{"compound": "the gas-phase dissociation Fe(chd)(CO)2 → Fe(CO)2 + chd", "system": "chd: 1,3-cyclohexadiene", "method": "r²SCAN-D4//ωB97X-D3(BJ)", "remark": "not checked against measurements; a ground state's spin is unsure", "bond dissociation energy at 0 K [eV]": 2.71}
{"compound": "NH3 adsorbed on the hydroxylated (1-102) surface of α-Al2O3 carrying 4.1 terminal and 4.1 bridging OH per nm²", "system": "adsorbed as the whole molecule, 0.82 per square nanometre", "method": "HSE06-D3//r²SCAN+rVV10", "remark": "not checked against measurements", "adsorption energy (negative if bound) [eV]": -1.98}
{"compound": "Ag single atom on free-standing 1L 1H-MoS2 with an opposite-face S divacancy at minimum separation, at 2% biaxial tensile strain", "system": "initial adsorption site, periodic layer of 79 atoms per supercell", "method": "r²SCAN+rVV10", "highest filled level relative to the vacuum (on the atom's side) [eV]": -5.23, "lowest empty level relative to the vacuum (on the atom's side) [eV]": -4.71}
{"compound": "reaction Co(tmeda)Cl2* → Co(CH3N(CH2)CH2CH2N(CH3)CH3)Cl2* + H* on Co/Si-terminated CoSi(100)", "system": "tmeda: tetramethylethylenediamine", "method": "harmonic transition-state theory on r²SCAN+rVV10//rev-vdW-DF2", "remark": "the same calculation in rev-vdW-DF2 missed its lab check on barriers; the barrier may be far too high, as the path may not begin at the reactant's lowest pose; the slab's lower magnetic state isn't used", "log10 of the backward rate constant in s⁻¹ (300 °C, per site at unit coverages)": 6.5, "log10 of the reaction probability per collision from the gas (300 °C)": 0.0}
{"compound": "bare W(110)", "system": "reaction Ru(tmm)(CO)3 → Ru(tmm)(CO)2* + CO* (Ru(tmm)(CO)3 = tricarbonyl(trimethylenemethane)ruthenium) at a full inhibitor layer of butanethiol (bound by BuSH → C4H9* + S* + ½ H2; 2.7 per nm²), 1.48 nm² cell, gas at 10 Pa", "method": "transition-state theory on r²SCAN+rVV10", "remark": "not checked against measurements; the inhibitors move aside, over an unknown barrier; with estimated vibrations", "Arrhenius activation energy of the reaction from the adsorbed state (250 °C) [eV]": 0.37, "log10 of the prefactor of the reaction from the adsorbed state in s⁻¹ (250 °C)": 10.4, "log10 of the rate constant of the reaction from the adsorbed state in s⁻¹ (250 °C)": 6.8, "log10 of the reverse rate constant in s⁻¹ (250 °C)": 3.5, "log10 of the forward rate per site in s⁻¹, ignoring the reverse reaction (250 °C)": -1.9}
{"compound": "dried amorphous SiO2, with strained, exposed Si and 1.4 free OH per nm²", "system": "reaction O-H* + SnCl4 → O-SnCl3* + HCl, 1.45 nm² cell", "method": "ωB97M-V//r²SCAN+rVV10", "remark": "not checked against measurements; one patch of a glass that a learned potential made; the slab has a lower form", "reaction energy (from the separated reactants to the adsorbed products) [eV]": -0.16, "reaction energy (from the separated reactants to the separated products) [eV]": 0.12, "desorption energy of the gaseous product [eV]": 0.28}
{"compound": "NiSi", "space_group": "Pnma", "system": "random distribution of Si on the Ni sublattice, 12% of Ni sites, equivalent to 6.2 per 100 total lattice sites", "method": "PBEsol", "remark": "a cell changed shape, which a film might not allow", "shortest distance from Ni to the nearest Ni [Å]": 2.39, "shortest distance from Ni to the nearest Si [Å]": 2.21, "shortest distance from Si to the nearest Si [Å]": 2.33}
{"compound": "hydroxylated m-HfO2(-111) (2.3 terminal OH and 2.3 μ-OH per nm²)", "system": "band of the antisymmetric C-H stretch of CH3 bonded to N (the higher in wavenumber of 2 such; 2 modes per cell) at the reacting site after the step O-H* + SiMe2(NMe2)2 → O-SiMe2(NMe2)* + HNMe2, supercell cross-section 1.3 nm²", "method": "rev-vdW-DF2", "remark": "not checked against measurements; the product may have lower forms", "infrared intensity (per cell, field normal to the surface) [km/mol]": 0.4}